First-principles data

Compound; Symmetry; Method; Theoretical functional's gap in the chalcopyrite form [eV]
rhombohedral LiAgF2; R-3m; the relaxation of a second structure type (r2SCAN); 1.81